With r²SCAN, we obtain for low-temperature rhombohedral GaMo4S8 an E_hull of 0.0 meV atom⁻¹, a cohesion energy of 4.70 eV atom⁻¹ and a mass per unit volume of 5.03 g/cm³. With r²SCAN+U+rVV10, we obtain for CoSb2S2O4F12 (space group P-1, triclinic) an E_hull of 20 meV atom⁻¹, a mass per unit volume of 3.57 g/cm³ and an energy of formation including the spin-orbit interaction of -2.076 eV atom⁻¹. Calculations on BSe (space group P-3m1, trigonal) with r²SCAN+rVV10 yield an E_hull of 15 meV atom⁻¹, a cohesion energy of 4.72 eV atom⁻¹ and a mass per unit volume of 4.53 g/cm³. Calculations on Y3AlO6 (space group Cmc2_1, orthorhombic) with r²SCAN yield an E_hull of 15 meV atom⁻¹, a cohesion energy of 7.04 eV atom⁻¹ and a mass per unit volume of 4.96 g/cm³.